- Σ13 (31-40) symmetric tilt boundary about [0001] in TiB2 with the AlB2 structure: DFT (r2SCAN) r_min(B–B) 1.67 Å, shortest B-Ti distance 2.20 Å, r_min(Ti–Ti) 2.72 Å